{"compound": "Al2 As5 Ga5 Sb2", "space_group": "P1, triclinic", "system": "neutral Al antisite on the As site (Al_{As}) (site 3 of 5), 28-atom simulation cell, with respect to the elemental phases", "method": "PBEsol", "remark": "doubtful", "defect formation energy [eV]": 2.6}
{"compound": "Ti3Ta2NbRu6", "space_group": "I4mm", "system": "neutral Ti vacancy (site 3 of 3), 24-atom cell, from the pure elements", "method": "PBEsol", "defect formation energy [eV]": 2.1}